Simulation summary

When the reactant complex of the gas-phase ligand exchange MoH2Cp2 + AlI3 → MoHCp2I + AlHI2 (singlet) is calculated with r2SCAN-D4//ωB97X-D3(BJ) (remark: not checked against measurements), the enthalpy at 298 K with respect to the infinitely separated reactants is -121.7 kJ mol⁻¹.
When an intermediate of the gas-phase ligand exchange TiF4 + BH3 → TiHF3 + BH2F (singlet, with both the old and the new bonds) is calculated with PW6B95-D3(BJ)//ωB97X-D3(BJ) (remark: not checked against measurements), the enthalpy at 298 K with respect to the infinitely separated reactants is -49.2 kJ mol⁻¹.
When the reactant complex of the gas-phase ligand exchange Ni(CH2CHCH2)Cp + AlCl3 → Ni(CH2CHCH2)Cl + AlCpCl2 (spin singlet) is calculated with PW6B95-D3(BJ)//ωB97X-D3(BJ) (remark: not checked against measurements; spin-contaminated), the enthalpy at 298 K with respect to the infinitely separated reactants is -88.0 kJ mol⁻¹.
We ran ωB97M-V//ωB97X-D3(BJ) on the reactant complex of the gas-phase reaction HfCpCl3 + SiCl(OSiH3)3 → HfCl4 + Si(OSiH3)3(cyclo[CHCHCHCHCH]) (singlet; second reactant: a molecular model of a chloride; surface modeled: silica) (remark: not checked against measurements) and found that its enthalpy at 298 K with respect to the infinitely separated reactants is -29.9 kJ mol⁻¹.
When the pre-reaction complex of the gas-phase protolysis TaCl<sub>5</sub> + N<sub>2</sub>H<sub>4</sub> → Ta(NH<sub>2</sub>NH)Cl<sub>4</sub> + HCl (spin singlet) is calculated with r2SCAN-D4//ωB97X-D3(BJ) (remark: not checked against measurements), the enthalpy at 298 K with respect to the infinitely separated reactants is -123.7 kJ mol⁻¹.
We ran PBE0-D3(BJ)//ωB97X-D3(BJ) on the precursor complex for gas-phase formation of Mo(OH)<sub>2</sub>Cl<sub>4</sub> by addition of MoOCl<sub>4</sub> and H<sub>2</sub>O (spin singlet) (remark: not checked against measurements) and found that its enthalpy at 298 K with respect to the infinitely separated reactants is -50.1 kJ mol⁻¹.
When the reactant complex of the gas-phase protolysis Cu(acac)2 + N2H4 → Cu(NH2NH)(acac) + Hacac (doublet; Hacac: acetylacetone (enol), acac: acetylacetonate) is calculated with r2SCAN-D4//ωB97X-D3(BJ) (remark: not checked against measurements), the enthalpy at 298 K with respect to the infinitely separated reactants is -43.6 kJ mol⁻¹.
When the reactant complex of the gas-phase ligand exchange MoCp(CO)2(NO) + AlCl3 → MoCl(CO)2(NO) + AlCpCl2 (spin singlet) is calculated with ωB97M-V//ωB97X-D3(BJ) (remark: not checked against measurements), the enthalpy at 298 K with respect to the infinitely separated reactants is -68.1 kJ mol⁻¹.
We ran r2SCAN-D4//ωB97X-D3(BJ) on the reactant complex of the gas-phase ligand exchange SiHCl3 + Al(N(CH3)2)3 → SiHCl2N(CH3)2 + Al(N(CH3)2)2Cl (spin singlet) (remark: not checked against measurements) and found that its enthalpy at 298 K with respect to the infinitely separated reactants is -32.6 kJ mol⁻¹.
When the reactant complex of the gas-phase reaction HfCpCl3 + Si(OH)(CH3)(OSiH3)2 → Hf(OSi(CH3)(OSiH3)2)CpCl2 + HCl (singlet; second reactant: a molecular model of a silanol beside a methyl; surface modeled: a low-k organosilicate) is calculated with r2SCAN-D4//ωB97X-D3(BJ) (remark: not checked against measurements), the enthalpy at 298 K with respect to the infinitely separated reactants is -54.2 kJ mol⁻¹.
When the product complex of the gas-phase ligand exchange Rh(acac)(cod) + SiH2Cl2 → Rh(cod)Cl + SiH2ClOC(CH3)(CHC(CH3)(O)) (singlet; acac: acetylacetonate, cod: 1,5-cyclooctadiene) is calculated with ωB97M-V//ωB97X-D3(BJ) (remark: not checked against measurements), the enthalpy at 298 K with respect to the infinitely separated reactants is -46.1 kJ mol⁻¹.
When the reactant complex of the gas-phase oxidative addition MoCp(CO)(NO) + SiH2Cl2 → MoH(SiHCl2)Cp(CO)(NO) (spin singlet) is calculated with ωB97M-V//ωB97X-D3(BJ) (ωB97X-V for some structures) (remark: not checked against measurements), the enthalpy at 298 K with respect to the infinitely separated reactants is -74.8 kJ mol⁻¹.
We ran ωB97M-V//ωB97X-D3(BJ) on the reactant complex of the gas-phase protolysis Ir(acac)(cod) + HCl → Ir(cod)Cl + Hacac (singlet; Hacac: acetylacetone (enol), acac: acetylacetonate, cod: 1,5-cyclooctadiene) (remark: not checked against measurements) and found that its enthalpy at 298 K with respect to the infinitely separated reactants is -32.0 kJ mol⁻¹.
We ran r2SCAN-D4//ωB97X-D3(BJ) on the reactant complex of the gas-phase reaction Mo(cyclo[CH2CHCHCHCHCHCH])(CO)2 + SiH3NHSiH3 → MoH(cyclo[CH2CHCHCHCHCHCH])(N(SiH3)2)(CO)2 (singlet; second reactant: a molecular model of an imide bridge; surface modeled: silicon nitride) (remark: not checked against measurements) and found that its enthalpy at 298 K with respect to the infinitely separated reactants is -106.4 kJ mol⁻¹.
We ran PBE0-D3(BJ)//ωB97X-D3(BJ) on the prereaction complex for the insertion TaF<sub>5</sub>(g) + SiF<sub>2</sub>(g) → Ta(SiF<sub>3</sub>)F<sub>4</sub>(g) (spin singlet) (remark: not checked against measurements) and found that its enthalpy at 298 K with respect to the infinitely separated reactants is -54.7 kJ mol⁻¹.
When the pre-reactive complex for the oxidative addition reaction Ru(CO)<sub>3</sub> + NH<sub>3</sub> → RuH(NH<sub>2</sub>)(CO)<sub>3</sub> in the gas phase (spin singlet) is calculated with PW6B95-D3(BJ)//ωB97X-D3(BJ) (remark: not checked against measurements), the enthalpy at 298 K with respect to the infinitely separated reactants is -138.9 kJ mol⁻¹.
We ran ωB97M-V//ωB97X-D3(BJ) on the post-reactive complex for Al(CH<sub>3</sub>)<sub>3</sub> + SiF(OSiH<sub>3</sub>)<sub>3</sub> → Al(CH<sub>3</sub>)<sub>2</sub>F + Si(CH<sub>3</sub>)(OSiH<sub>3</sub>)<sub>3</sub> (gas phase) (singlet; second reactant: a molecular model of a fluoride; surface modeled: silica) (remark: not checked against measurements) and found that its enthalpy at 298 K with respect to the infinitely separated reactants is -146.2 kJ mol⁻¹.
We ran PW6B95-D3(BJ)//ωB97X-D3(BJ) on the reactant complex (RC) for Si(OCH<sub>3</sub>)<sub>3</sub>(CH<sub>2</sub>CH<sub>2</sub>CH<sub>3</sub>) + Si(OH)(CH<sub>3</sub>)(OSiH<sub>3</sub>)<sub>2</sub> → Si(CH<sub>3</sub>)(OSiH<sub>3</sub>)<sub>2</sub>(OSi(OCH<sub>3</sub>)<sub>2</sub>(CH<sub>2</sub>CH<sub>2</sub>CH<sub>3</sub>)) + CH<sub>3</sub>OH (gas phase) (singlet; second reactant: a molecular model of a silanol beside a methyl; surface modeled: a low-k organosilicate) (remark: not checked against measurements) and found that its enthalpy at 298 K with respect to the infinitely separated reactants is -50.7 kJ mol⁻¹.
When the reactant-side complex (gas-phase ligand exchange, Ta(CH<sub>3</sub>)<sub>3</sub>Cl<sub>2</sub> + Si<sub>2</sub>H<sub>6</sub> → TaH(CH<sub>3</sub>)<sub>3</sub>Cl + SiH<sub>3</sub>SiH<sub>2</sub>Cl) (spin singlet) is calculated with ωB97M-V//ωB97X-D3(BJ) (remark: not checked against measurements), the enthalpy at 298 K with respect to the infinitely separated reactants is -9.4 kJ mol⁻¹.
We ran r2SCAN-D4//ωB97X-D3(BJ) on the reactant complex of the gas-phase abstraction Ru(PhEt)(chd) + CH3 → Ru(cyclo[C(CHCH3)CHCHCHCHCH])(chd) + CH4 (doublet; PhEt: ethylbenzene, chd: 1,3-cyclohexadiene) (remark: not checked against measurements) and found that its enthalpy at 298 K with respect to the infinitely separated reactants is -0.6 kJ mol⁻¹.
When the reactant-side complex (gas-phase ligand exchange, In(CH<sub>3</sub>)<sub>3</sub> + Zn(C<sub>2</sub>H<sub>5</sub>)<sub>2</sub> → In(C<sub>2</sub>H<sub>5</sub>)(CH<sub>3</sub>)<sub>2</sub> + Zn(C<sub>2</sub>H<sub>5</sub>)(CH<sub>3</sub>)) (spin singlet) is calculated with r2SCAN-D4//ωB97X-D3(BJ) (remark: not checked against measurements), the enthalpy at 298 K with respect to the infinitely separated reactants is -31.9 kJ mol⁻¹.
We ran PW6B95-D3(BJ)//ωB97X-D3(BJ) on the reactant complex of the gas-phase abstraction MoF6 + H → MoF5 + HF (doublet) (remark: not checked against measurements) and found that its enthalpy at 298 K with respect to the infinitely separated reactants is 0.6 kJ mol⁻¹.
When the pre-reactive complex in the gas-phase reaction of Si(CH<sub>3</sub>)<sub>3</sub>(OCH<sub>3</sub>) with SiH<sub>3</sub>OH to give Si(CH<sub>3</sub>)<sub>3</sub>(OSiH<sub>3</sub>) and CH<sub>3</sub>OH (singlet; second reactant: a molecular model of a lone silanol, in its smallest model; surface modeled: silica) is calculated with ωB97M-V//ωB97X-D3(BJ) (remark: not checked against measurements), the enthalpy at 298 K with respect to the infinitely separated reactants is -29.2 kJ mol⁻¹.
When the encounter complex of RhCl(PF3) and SiH2Cl2 en route to the oxidative-addition product RhH(SiHCl2)Cl(PF3) in the gas phase (in the S = 1 spin state) is calculated with PW6B95-D3(BJ)//ωB97X-D3(BJ) (remark: not checked against measurements), the enthalpy at 298 K with respect to the infinitely separated reactants is -47.9 kJ mol⁻¹.